At the DFT (r2SCAN) level, tetragonal Ba4FeMnO12Ta2 (P42/mmc) shows a formation energy of -2.96 eV per atom. According to hybrid DFT (HSE06), rhombohedral Cs2Fe2HfO11P2 (R3) has a formation energy of -2.35 eV per atom. According to DFT (r2SCAN), monoclinic Ba2Ca3O5 (C2/m) has a formation energy of -2.98 eV per atom. According to r²SCANh, orthorhombic O4PdW (Cmcm) (no spin) has a formation energy of -1.55 eV per atom. At the r²SCAN+rVV10 level, Sn2GeAs4 (P-421m) shows a formation energy of 0.02 eV per atom. According to DFT (r2SCAN), DyZr3N2 (R-3m) has a formation energy of -1.25 eV per atom. According to r²SCAN+rVV10, Sc(H2PO4)3 (R3c) has a formation energy of -2.06 eV per atom. At the r²SCAN+rVV10 level, monoclinic O5Si2Sn (P21/c) shows a formation energy of -2.61 eV per atom. According to r²SCAN+U, monoclinic CuFeNbO6 (P21) has a formation energy of -1.78 eV per atom. At the DFT (r2SCAN) level, C11b Al2Fe shows a formation energy of -0.26 eV per atom. In the lab, Al2Fe (P-1) shows a formation enthalpy of -81.46 kJ/mol (298 K). According to r²SCAN+U, orthorhombic GeNi2O5Zn (Imma) has a formation energy of -1.59 eV per atom. According to DFT (r2SCAN), CaAs2Se4 (C2) has a formation energy of -0.74 eV per atom.